Computed values

* amorphous InGaZnO4 generated with a cooling rate of 270 K/ps, O atom (bonded to 1 In, 1 Ga and 2 Zn; 2.71 Å from the defect) at an O vacancy holding one H (charge +1; as H on metal; the missing O was bonded to 2 In and 2 Zn; nearest metals Zn at 1.7 Å, Zn at 2.0 Å, In at 2.1 Å, In at 3.0 Å and In at 3.5 Å): HSE06 on r2SCAN geometries (remark: such values missed their lab check; a learned potential made the glass) ¹⁷O quadrupolar coupling constant C_Q 2.63 MHz